DFT results

Crystal	Space group	System	Functional	Remark	Result
tetragonal zinc orthosilicate (Zn₂SiO₄)	I4̄2m	(100)-oriented surface, film thickness 4.7 Å	LDA	doubtful: it includes the strain energy of another functional's geometry	surface energy 1.04 J/m2
trigonal WTa₂	P3̄m1	-	TM	-	density of states within about 0.2 eV of the Fermi level 0.942 states/eV per atom; mean Fermi velocity 4.604 10⁵ m/s